First-principles data

When orthorhombic Ba3 In4 Pt4 (space group Immm) is calculated with anisotropic Eliashberg theory in PBEsol, the superconducting temperature by anisotropic Eliashberg theory is 0.0 K.
We ran DFT (r2SCAN) on orthorhombic Ca1 Cd2 Pd1 (space group Pnma) and found that its formation energy is -0.5 eV per atom.
When the (221) facet of cubic ordered Mg0.75Zn0.25Te (space group P-43m) is calculated with r²SCAN+rVV10, the surface energy is 0.6 J/m².
When triclinic O7 V2 Y2 (space group P-1) is calculated with r²SCAN+U, the formation energy is -3.2 eV per atom.
We ran strained cells' stresses (r²SCAN) on Cu2BeSiTe4 (space group I-42m) and found that its longitudinal modulus, as AMSET was given it is 101 GPa.
When tetragonal Ca2 La1 Zn1 (space group I4/mmm) is calculated with r²SCAN+rVV10, the shear modulus is 18 GPa and the Young's modulus is 44 GPa.
When orthorhombic Co1 Mn5 (space group Cmmm) is calculated with DFT (r2SCAN), the volume is 14 Å³ per atom.
When CdAlSbTe (space group R3m) is calculated with HSEsol, the formation energy is -0.4 eV per atom.
When orthorhombic Au1 Ca1 (space group Cmcm) is calculated with r²SCAN+rVV10, the magnetic moment is 0.0 μB per atom.
We ran r²SCAN+rVV10, from the Fermi surface on orthorhombic Cl1 S1 Ti1 (space group Pmmn) and found that its mean plasma frequency is 1.73 eV.
We ran DFT (r2SCAN) on K2Cu2ThS4 (space group C2/m) and found that its volume is 23 Å³ per atom.
When monoclinic Sr2ScSbO6 is calculated with DFT (r2SCAN), the density is 5.58 g/cm³, the energy above competing phases is -94 meV/atom and the cohesive energy is 5.69 eV/atom. Experimentally, Sr2ScSbO6 (tetragonal) has a density of 5.49 g/cm³.
We ran DFT (r2SCAN) on hexagonal B1 Mg2 N3 Zn1 (space group P63/mmc) and found that its density is 3.28 g/cm³, its energy above competing phases is 6 meV/atom and its cohesive energy is 4.50 eV/atom.
We ran derived from Berry phases for the Born charges (r²SCAN+U) on monoclinic Ca1 Ho1 O6 V2 (space group P21) and found that its largest principal Born charge of V is 7.09 e.
When orthorhombic Cd1 Tl5 Y6 (space group Cmmm) is calculated with r²SCAN, with independent particles, the film's extinction coefficient k at 365 nm is 2.55 and the film's refractive index n at 365 nm is 1.61.
We ran r²SCAN+rVV10 on rhombohedral ordered MgTe0.25S0.75 (space group R3m) and found that its lattice thermal conductivity along a at 300 K by the Boltzmann equation in r2SCAN is 14.97 W/(m K), its lattice thermal conductivity along b at 300 K by the Boltzmann equation in r2SCAN is 14.97 W/(m K), its lattice thermal conductivity along c at 300 K by the Boltzmann equation in r2SCAN is 5.23 W/(m K), its free path beyond which half of the heat is carried at 300 K by the Boltzmann equation in r2SCAN is 38.4 nm, its mean lattice thermal conductivity with one isotope of each element at 300 K by the Boltzmann equation in r2SCAN is 12.29 W/(m K) and its share of the heat-carrying phonons' scattering that is by four-phonon collisions at 300 K by the Boltzmann equation in r2SCAN is 11.1 %.
We ran DFT (r2SCAN) on monoclinic Ge1 Mg1 Na2 O4 (space group Pc) and found that its formation energy is -2.2 eV per atom.
When monoclinic ordered CuGaSe1.5S0.5 (space group C2) is calculated with DFT (r2SCAN), the static dielectric constant is 11.
When orthorhombic In1 Sc1 Se3 (space group Cmc21) is calculated with hybrid DFT (HSE06), the computed least direct gap is 1.84 eV.
We ran r²SCAN+rVV10 on tetragonal As1 Cu1 Ga2 Te2 (space group I-4m2) and found that its lattice thermal conductivity along a at 300 K by the Boltzmann equation in r2SCAN is 16.02 W/(m K), its lattice thermal conductivity along b at 300 K by the Boltzmann equation in r2SCAN is 16.02 W/(m K), its lattice thermal conductivity along c at 300 K by the Boltzmann equation in r2SCAN is 9.88 W/(m K), its free path beyond which half of the heat is carried at 300 K by the Boltzmann equation in r2SCAN is 113.3 nm, its mean lattice thermal conductivity with one isotope of each element at 300 K by the Boltzmann equation in r2SCAN is 14.38 W/(m K) and its share of the heat-carrying phonons' scattering that is by four-phonon collisions at 300 K by the Boltzmann equation in r2SCAN is 13.9 %.
We ran r²SCAN+rVV10 on orthorhombic Ga3 P1 Se3 (space group Pmn21) and found that its bulk modulus is 49 GPa.
We ran a learned potential on orthorhombic Ca2 Cu2 Ga1 (space group Immm) (pair: Cu Ga) and found that its cost of the cheapest exchange of two atoms by a learned potential, in cells that it relaxed and DFT didn't is 0.42 eV and its height of the lowest other order in the smallest cells, or in any if it lies clearly below the crystal, by a learned potential, in cells that it relaxed and DFT didn't is 37 meV per atom.
When InAlP2 (space group P-4m2) is calculated with Boltzmann equation in the hybrid HSE06, the share of the lattice thermal conductivity that is tunnelling between modes at 300 K by the Boltzmann equation in HSE06 is 0.15 %, the ratio of the best direction's lattice thermal conductivity to the worst's at 300 K by the Boltzmann equation in HSE06 is 1.45, the lattice thermal conductivity in its worst direction at 300 K by the Boltzmann equation in HSE06 is 30.33 W/(m K), the mean width of the phonons, as a share of their frequency, at 300 K by the Boltzmann equation in HSE06 is 0.54 % and the mean lattice thermal conductivity in HSE06 at 300 K is 39.5 W/(m K).
We ran HSE06, on the structure from r²SCAN+U, of the electrons alone, at long wavelengths on CaLaFeTaO6 (space group Pc) and found that its birefringence is 0.025 and its refractive index is 2.082.